First-principles data

- Co7Ni5 (space group Pmm2): r²SCAN electronic density of states at the Fermi level N(EF) 0.97 per eV per atom
- AgCu7F12 (space group R-3, no. 148): r2SCAN+U electronic density of states at the Fermi level N(EF) 0.53 per eV per atom
- La8Cu2Au (space group C2/m, no. 12): r²SCAN electronic density of states at the Fermi level N(EF) 0.79 per eV per atom
- Zr2TaPt (space group P4/mmm): r²SCAN electronic density of states at the Fermi level N(EF) 0.78 per eV per atom